Simulation summary

compound & system & theory & d_min(Ce–O_carboxyl) [angstrom] & maximum Ce–O(carboxyl) bond distance [angstrom] & bond length from Ce to the ligand's alcohol OH [angstrom] & d_min(Ce–OH2) [angstrom] & greatest cerium–oxygen bond length to an aqua ligand [angstrom] \\
\hline
aqueous [Ce(C4H4O5)(H2O)6]⁺ & tricapped trigonal prismatic, doublet, ligand bound by 1 alcohol OH and 2 carboxyl O, protonated at coordinated alcohol O; ligand, in any protonation state: L-malate & B3LYP-D4/C-PCM with no outer waters & 2.446 & 2.473 & 2.593 & 2.616 & 2.653 \\